Calculated properties

According to GW (G₀W₀@r2SCAN), FeP4 (C2221) has a calculated band-gap energy of 1.22 eV. Experimentally, FeP4 (monoclinic, P21/c) has a band gap of 0.32 eV (300 K, thermal gap, twice the resistivity activation energy, resistivity vs temperature).
At the DFT (r2SCAN) level, Ti3NiIr2In2Al (Amm2) shows an unsigned quadrupole coupling constant (QCC) of Ir of 476 MHz and a highest Ir NQR frequency of 251 MHz.
At the r2SCAN with HSE06 band edges level, interstitial O in In2Si2O7 (C2/m) (in the growth that favours it most) shows an energy of formation for net charge +2 with the electron chemical potential at the VBM of 0.21 eV.
At the r2SCAN+rVV10 level, a film of cubic InP (110) on SiO₂ (100) [I4̄2d] shows a separation work of 0.63 J m⁻² and a dipole potential step across the interface of -0.26 eV.
At the r2SCAN+SOC level, LaCo2Al3 (Cmcm) shows a magnetocrystalline anisotropy constant of 0.080 MJ/m³ and a MCA energy of 0.025 meV per magnetic atom.
At the DFT (r2SCAN) level, Sn-119 Mossbauer data on tetragonal SnCu₂Y₅ (I4/mcm, no. 140) shows a Sn isomer shift δ (vs. CaSnO₃ or SnO₂) of 1.70 mm/s, a tin quadrupole splitting Δ of 0.31 mm/s, an electric field gradient V_zz at Sn of -3.78 ×10²¹ V/m² and a (V_xx − V_yy)/V_zz at the Sn site of 0.00.
At the r2SCAN with HSE06 band edges level, a Si interstitial (Siᵢ) in orthorhombic La₄SiO₈ (Pnma, no. 62) (under the most favorable growth conditions for the defect) (remark: further charges may be stable) shows a ΔH_f (E_F = E_VBM + E_g/2) of 0.93 eV.
At the DFT (r2SCAN) level, trigonal Ti₃TeSe₆ (P3̄m1, no. 164) shows a width of the magnon spectrum of 188 meV.
At the r2SCAN with HSE06 band edges level, V on Y's site in BaY2Si2O7F2 (P-1) (site 2i at 0.17 0.2 0.62, in the growth that favours it most) shows an energy of formation for net charge +2 with the electron chemical potential at the VBM of -2.58 eV, an energy of formation for net charge +1 with the electron chemical potential at the VBM of -1.34 eV, an energy of formation for net charge 0 with the electron chemical potential at the VBM of 0.99 eV, an energy of formation for net charge -1 with the electron chemical potential at the VBM of 5.11 eV and an energy of formation for net charge -2 with the electron chemical potential at the VBM of 12.30 eV.
At the DFT (r2SCAN) level, hexagonal AlNiY₃S₇ (P6₃, no. 173) shows a paramagnetic Curie temperature θ_p of -116 K.
At the DFT (r2SCAN) level, CrFeIr2 (Pmmm) shows an electric field gradient V_zz at Ir of 12.8 ×10²¹ V/m², a (V_xx − V_yy)/V_zz at the Ir site of 0.06, an unsigned quadrupole coupling constant (QCC) of Ir of 253 MHz and a highest Ir NQR frequency of 127 MHz.
At the r2SCAN+SOC level, orthorhombic GaFe₂La₂ (Immm, no. 71) shows an orbital moment of Fe with magnetisation in the [1 −0.13 0] direction of 0.046 μB and an orbital moment of Fe for c-axis magnetisation of 0.045 μB.